Calculated properties

Interstitial Ga (Ga_i) diffusion in theta-alumina in C2/m, #12 (path: the lowest for long-range travel along one line, charge +3) was studied in r2SCAN (remark: a rival form or path lies close; not checked against measurements), where its ΔP_min, lowest principal value of the transition-state elastic dipole tensor less the orientational average of the ground-state one (P > 0 for expansion) equals -5.2 eV, its middle eigenvalue of ΔP = P_saddle − ⟨P_ground state⟩, with ⟨ ⟩ the average over orientations (positive for lattice expansion) equals -2.3 eV and its ΔP_max, largest principal elastic dipole of the transition state after subtracting the orientation-averaged ground-state dipole (positive for dilatation of the crystal) equals 5.0 eV. Within PBEsol, migration of the Zn_Pt–v_Pt pair in platinum (path: the lowest for long-range travel) (remark: a rival form or path lies close; this method missed its lab check) is found to have a ΔP_min, lowest principal value of the transition-state elastic dipole tensor less the orientational average of the ground-state one (P > 0 for expansion) of 0.5 eV, a middle eigenvalue of ΔP = P_saddle − ⟨P_ground state⟩, with ⟨ ⟩ the average over orientations (positive for lattice expansion) of 3.5 eV and a ΔP_max, largest principal elastic dipole of the transition state after subtracting the orientation-averaged ground-state dipole (positive for dilatation of the crystal) of 12.1 eV. Migration of the S_O–v_O pair in bixbyite yttrium oxide (path: the lowest for long-range travel, charge +2) was studied in PBEsol (remark: a rival form or path lies close; not checked against measurements), where its ΔP_min, lowest principal value of the transition-state elastic dipole tensor less the orientational average of the ground-state one (P > 0 for expansion) equals -8.4 eV, its middle eigenvalue of ΔP = P_saddle − ⟨P_ground state⟩, with ⟨ ⟩ the average over orientations (positive for lattice expansion) equals 7.2 eV and its ΔP_max, largest principal elastic dipole of the transition state after subtracting the orientation-averaged ground-state dipole (positive for dilatation of the crystal) equals 10.7 eV. Within PBEsol, interstitial He (He_i) diffusion in cubic boron nitride in F-43m, #216 (path: the lowest for long-range travel, charge 0) (remark: not checked against measurements) is found to have a ΔP_min, lowest principal value of the transition-state elastic dipole tensor less the orientational average of the ground-state one (P > 0 for expansion) of -10.2 eV, a middle eigenvalue of ΔP = P_saddle − ⟨P_ground state⟩, with ⟨ ⟩ the average over orientations (positive for lattice expansion) of 10.5 eV and a ΔP_max, largest principal elastic dipole of the transition state after subtracting the orientation-averaged ground-state dipole (positive for dilatation of the crystal) of 10.5 eV. Mo migration by the interstitial mechanism in 3C-SiC in F-43m (path: the lowest for long-range travel, charge 0) was studied in r2SCAN (remark: not checked against measurements), where its ΔP_min, lowest principal value of the transition-state elastic dipole tensor less the orientational average of the ground-state one (P > 0 for expansion) equals -7.2 eV, its middle eigenvalue of ΔP = P_saddle − ⟨P_ground state⟩, with ⟨ ⟩ the average over orientations (positive for lattice expansion) equals -1.0 eV and its ΔP_max, largest principal elastic dipole of the transition state after subtracting the orientation-averaged ground-state dipole (positive for dilatation of the crystal) equals 11.7 eV. Within HSE06, S migration by the interstitial mechanism in CaF2 in Fm-3m (path: the lowest for long-range travel, charge +2) (remark: a rival form or path lies close; not checked against measurements) is found to have a ΔP_min, lowest principal value of the transition-state elastic dipole tensor less the orientational average of the ground-state one (P > 0 for expansion) of -2.3 eV, a middle eigenvalue of ΔP = P_saddle − ⟨P_ground state⟩, with ⟨ ⟩ the average over orientations (positive for lattice expansion) of 1.6 eV and a ΔP_max, largest principal elastic dipole of the transition state after subtracting the orientation-averaged ground-state dipole (positive for dilatation of the crystal) of 9.1 eV. Within PBEsol, migration of the F_O–v_O pair in rhombohedral perovskite lanthanum aluminate (path: the lowest for long-range travel, charge +3) (remark: rough, as the host's stress is far from linear; the pair may not be bound; a rival form or path lies close; an unconfirmed saddle; not checked against measurements) is found to have a ΔP_min, lowest principal value of the transition-state elastic dipole tensor less the orientational average of the ground-state one (P > 0 for expansion) of 3.1 eV, a middle eigenvalue of ΔP = P_saddle − ⟨P_ground state⟩, with ⟨ ⟩ the average over orientations (positive for lattice expansion) of 6.2 eV and a ΔP_max, largest principal elastic dipole of the transition state after subtracting the orientation-averaged ground-state dipole (positive for dilatation of the crystal) of 7.5 eV. Within HSE06, interstitial Al (Al_i) diffusion in indium phosphide (path: the lowest for long-range travel, charge +1) (remark: a rival form or path lies close; the same calculation in r2SCAN missed its lab check) is found to have a ΔP_min, lowest principal value of the transition-state elastic dipole tensor less the orientational average of the ground-state one (P > 0 for expansion) of -5.4 eV, a middle eigenvalue of ΔP = P_saddle − ⟨P_ground state⟩, with ⟨ ⟩ the average over orientations (positive for lattice expansion) of -5.4 eV and a ΔP_max, largest principal elastic dipole of the transition state after subtracting the orientation-averaged ground-state dipole (positive for dilatation of the crystal) of 4.5 eV. Interstitial He (He_i) diffusion in tetragonal hafnium silicate in I4_1/amd, #141 (path: the lowest for long-range travel along one line, charge 0) was studied in PBEsol (remark: not checked against measurements), where its ΔP_min, lowest principal value of the transition-state elastic dipole tensor less the orientational average of the ground-state one (P > 0 for expansion) equals -0.9 eV, its middle eigenvalue of ΔP = P_saddle − ⟨P_ground state⟩, with ⟨ ⟩ the average over orientations (positive for lattice expansion) equals -0.1 eV and its ΔP_max, largest principal elastic dipole of the transition state after subtracting the orientation-averaged ground-state dipole (positive for dilatation of the crystal) equals 1.9 eV. Migration of the Bi_C–v_C pair in cubic diamond (carbon) (path: the lowest for long-range travel, charge -1) was studied in PBEsol (remark: depends on the cell's size; the same calculation in r2SCAN missed its lab check), where its ΔP_min, lowest principal value of the transition-state elastic dipole tensor less the orientational average of the ground-state one (P > 0 for expansion) equals -29.4 eV, its middle eigenvalue of ΔP = P_saddle − ⟨P_ground state⟩, with ⟨ ⟩ the average over orientations (positive for lattice expansion) equals 29.8 eV and its ΔP_max, largest principal elastic dipole of the transition state after subtracting the orientation-averaged ground-state dipole (positive for dilatation of the crystal) equals 49.2 eV.